Computed values

With revTPSS, we obtain for a freestanding sheet of BiSb3SeTe5 (remark: doubtful) an ionization energy of 5.12 eV.
Calculations on the (11-20) face of BaGeOsO6 (P312) (10.3 Å thick film) with vdW-DF3-opt1 yield an ionization energy of 5.52 eV.